Computed values

AlSc3O6 (aluminum scandium oxide) [No. 146] (+1.5% uniaxial strain along [0001]) was studied in PET-MAD-S 1.6 (machine-learned potential), where its mean atomic volume equals 11 Å³ per atom.
the Fe-Co-Pt-Ni compound FeCoPtNi [No. 47] was studied in EAM (force field), where its mean atomic volume equals 12 Å³ per atom.
Within DFT-r2SCAN, Sn2SiGeO8 [No. 47] (+1% uniaxial strain along [100]) is found to have a mean atomic volume of 10 Å³ per atom.
Cd3S2Se [No. 164] was studied in MACE-MPA-0 (machine-learned potential), where its mean atomic volume equals 22 Å³ per atom.
LiAgB2Si2 [P-3m1] was studied in PET-OMat-S (machine-learned potential), where its mean atomic volume equals 14 Å³ per atom.
Sc2AlGa3N6 (scandium aluminum gallium nitride) [No. 6] was studied in DFT-PBEsol, where its mean atomic volume equals 10 Å³ per atom.
Within DFT-PBEsol, NiCoGeSi [No. 6] (-2.4% uniaxial strain along [100]) is found to have a mean atomic volume of 12 Å³ per atom.
Within GFN1-xTB (tight binding), In5AlN6 (indium aluminum nitride) [No. 157] is found to have a mean atomic volume of 16 Å³ per atom.